Simulation summary

| Compound | System | Method | Remark | Result |
|---|---|---|---|---|
| Pca2_1 HfO2 (011) slab in vacuum (8 cation layers) | bulk polarization along c, 1×2 supercell, F⁻ bound to the positive termination and F in place of O on the negative one, 1 of each per 74 Å² cell | r2SCAN+rVV10 | not checked against measurements | change from the bulk in the spacing between cation layers 7 and 8 (counted from the polarization's positive face) -13.9 % |
| a free-standing (011) film of 8 cation layers cut from polar orthorhombic (Pca21) Hf0.5Zr0.5O2 | polar axis c, Hf and Zr in alternate planes, bare, faces named by its polarization as cut | r2SCAN+rVV10 | this method missed its lab check; the film left that phase as it relaxed, and what it became depends on the search | change from the bulk in the spacing between cation layers 7 and 8 (counted from the polarization's positive face) -36.4 % |
| Pca2_1 ZrO2 (001) slab in vacuum (12 cation layers) | polar axis along c, 1×2 supercell, 1 O²⁻ transferred from the negative to the positive surface per 53 Å² | r2SCAN+rVV10 | not checked against measurements | change from the bulk in the spacing between cation layers 7 and 8 (counted from the polarization's positive face) -0.1 %; change from the bulk in the spacing between cation layers 8 and 9 (counted from the polarization's positive face) -0.1 %; change from the bulk in the spacing between cation layers 9 and 10 (counted from the polarization's positive face) -0.1 %; change from the bulk in the spacing between cation layers 10 and 11 (counted from the polarization's positive face) 0.6 %; change from the bulk in the spacing between cation layers 11 and 12 (counted from the polarization's positive face) 1.1 % |